Computed values

Q: What does PBE+D3(BJ) give for a two-dimensional crystal of AlAgCl$_4$ [C2/m] (2-layer slab)?
A: The IP is 6.44 eV.

Q: What does DFT (LDA) give for SrSi6 [Cmcm]?
A: The near-Fermi-level density of states (DOS, window half-width ≈ 0.4 eV) is 0.266 states/eV per atom.

Q: What does DFT-r2SCAN give for NbTiSiGe [Cm]?
A: The cell volume per atom is 15.8 Å³/atom.

Q: What does DFT-PBE give for the (0001) surface of TaGeSi [P3$_2$12] (13.4 Å slab)?
A: The vacuum work function is 4.31 eV.

Q: What does DFT-r2SCAN give for a neutral germanium-on-silicon antisite (site 1 of 5) in SiGe [P1] (30 atoms per supercell)?
A: The calculated largest spacing between adjacent energy levels near the Fermi level is 0.734 eV and the calculated E$_{LUMO}$ − E$_{HOMO}$ is 0.734 eV.
In the lab, Si0.5Ge0.5 (alloy, amorphous) shows an optical gap of 1.43 eV (film, hydrogenated a-Si,Ge:H, about 50 at.% Ge, magnetron sputtered, Tauc plot).

Task: estimate the DFT-HSE06 result for an iodine dopant on a tellurium site (site 3 of 4) in V$_3$WS$_4$Te$_4$ [P3m1] (x_I = 6.25%).
Answer: total spin moment m$_s$ of the cell 12.56 μB and largest local spin magnetic moment μ$_{spin}$ 1.501 μB

Task: estimate the RPBE result for neutral hydrogen at an interstitial site in NiCo$_3$Si$_8$ [Cmmm] (relative to the pure elements, supercell of 24 atoms) (remark: doubtful: it includes the strain energy of another functional's geometry).
Answer: E$_f$ 1.15 eV

Q: What does PBE+SOC give for a (100)-cut slab of SnSrP (thickness t ≈ 9 Å (ordered-cell indices), Cd substitution at the outermost Sn sites)?
A: The near-Fermi-level density of states (DOS, window half-width ≈ 0.2 eV) is 0.420 states/eV per atom.

Task: estimate the DFT-PBEsol result for Co$_3$TiHf$_2$Ge$_2$Si [Pm].
Answer: near-Fermi-level density of states (DOS, window half-width ≈ 0.4 eV) 0.682 states/eV per atom, DOS spin polarization near E$_F$ 1.49 % and mixing energy relative to Ti$_3$Co$_3$Ge$_2$Si and Hf$_3$Co$_3$Ge$_2$Si in the P3 structure -0.740 meV per atom

Q: What does PBE+D3 give for the (010) surface of Hg2ZnTe3 [Imm2] (20.6 Å film)?
A: The EA is 4.38 eV.

Task: estimate the DFT-PBEsol result for the (100) surface of ferroelectric NaNO$_2$ (3.5 Å slab).
Answer: IP 5.75 eV

Q: What does DFT-r2SCAN give for the (110) surface of skutterudite RhSb$_3$ (3.3 Å slab)?
A: The mean nearest-neighbour (NN) spacing is 2.510 Å, the extent of the slab's atomic coordinates along the surface normal is 1.948 Å and the shortest nearest-neighbor distance is 2.432 Å.

Task: estimate the rev-vdW-DF2 result for a two-dimensional crystal of NiIBr [R3m] (1-layer slab).
Answer: net spin moment 0.67 μB/atom

Task: estimate the DFT-r2SCAN result for Zn substituting for Al (next to 6 Al, 3 Ta and 3 Ti) in Ti5TaAl2C4 [P3m1] (25% Zn).
Answer: near-Fermi-level density of states (DOS, window half-width ≈ 0.4 eV) 0.324 states/eV per atom

Task: estimate the DFT-PBE result for the (010) surface of GaInN$_2$ [Pmc2$_1$] (5.9 Å slab).
Answer: EA 4.28 eV

Task: estimate the DFT-PBE result for the (100) surface of InSc$_4$N$_5$ [C2/m] (4.6 Å slab) (remark: doubtful: it includes the strain energy of another functional's geometry).
Answer: specific surface energy 3.35 J m-2